Computed values

MACE-MPA-0 (machine-learned potential) run on Mg2ZnBN3 (I4/mmm, No. 139) finished: incompressibility = 111 GPa
PET-OMAD-S (machine-learned potential) run on Sr2CaAg3 (P-3m1, No. 164) finished: incompressibility = 34 GPa
PET-OMat-S (machine-learned potential) run on AuSnBi (P3m1, No. 156) finished: incompressibility = 42 GPa
SevenNet-0 (machine-learned potential) run on thortveitite-type Lu2Si2O7 finished: incompressibility = 148 GPa
GGA-PBEsol run on MoW2Mn6Si3 (C2/m, No. 12) finished: incompressibility = 287 GPa
GGA-PBEsol run on RbKNaCuF6 (F-43m) finished: incompressibility = 47 GPa
r²SCAN run on Zr4MoGa3 (I4/mcm, No. 140) finished: incompressibility = 131 GPa
GGA-PBEsol run on CaCu2Zn2 (I4/mmm, No. 139) finished: incompressibility = 74 GPa